Computed values

Ba8RuNb7O28 (space group P1) by r²SCAN → mass per unit volume 4.53 g/cm³, E_compound − E_competing phases 112 meV per atom, cohesive energy (E_coh) 6.27 eV atom⁻¹
2H beta-CuSCN(112̄0) surface by r²SCAN → γ_surf 0.11 J m⁻²
C1 Hf2 N1 (space group R3̄m) by OFR2 → formation enthalpy -1.53 eV atom⁻¹
Cd3 Na1 O4 (space group Cmmm) by r²SCAN → mean atomic volume 12.7 A^3/atom
RuAsTe (space group P21/c) by HSE06 → valence band complexity factor N_v*K* from HSE06 1.1, HSE06 hole effective mass along the lightest direction 0.54 mₑ, HSE06-calculated hole mass m_h along the highest-mass direction 1.04 mₑ, smallest HSE06 direct gap between the top two valence bands near the band edge 0.01 eV, assured hole Fermi surface complexity factor (HSE06) 1.0, assured HSE06 hole DOS effective mass 0.69 mₑ
Mg16 O32 Ti7 Zr1(101̄) surface (space group C2) by r²SCAN → γ_surf 2.03 J m⁻²
Hf1 Te1 (space group P6̄m2) by r²SCAN → mean atomic volume 23.4 A^3/atom
Cd2 S1 Se1 (space group P3m1) by HSE06 → theoretical smallest direct band-gap energy E_g,dir 1.73 eV, theoretical band gap including spin-orbit coupling 1.62 eV
Al1 Ga3 N4 (space group Pm) by r²SCAN+rVV10, averaged at 300 K → ⟨m_h*⟩ 1.53 mₑ
Al1 As4 In3 (space group P4̄3m) by an optimally tuned hybrid (PBE-based) → tuned short-range Hartree–Fock exchange fraction 26.3 %, spatial spread of the Wannier orbital on which the hybrid functional is tuned 3.70 Å²
PuNi3-type YIr₃(101̄4) surface by r²SCAN → electron work function 3.67 eV
Pb1 S1 (space group Cmcm) by G₀W₀@r²SCAN (with r²SCAN's spin-orbit coupling added) → theoretical G₀W₀+SOC gap difference E_g(direct) − E_g(fundamental) 0.00 eV
Hf4 N5 Ti1 (space group R3̄m), Heᵢ center by r²SCAN → change in the cell's net magnetic moment due to a single helium interstitial 0.00 μB
monoclinic KCrF₃ by r²SCAN+U → shear modulus 20 GPa, E 53 GPa
Ge2 P3 Sb1 Zn2 (space group C2) by HSE06 → valence band complexity factor N_v*K* from HSE06 1.3, HSE06 hole effective mass along the lightest direction 0.32 mₑ, HSE06-calculated hole mass m_h along the highest-mass direction 0.54 mₑ, smallest HSE06 direct gap between the top two valence bands near the band edge 0.03 eV, assured hole Fermi surface complexity factor (HSE06) 1.3, assured HSE06 hole DOS effective mass 0.49 mₑ
BaPd2Zn2 (space group I4/mmm) by r²SCAN → bulk modulus B 69 GPa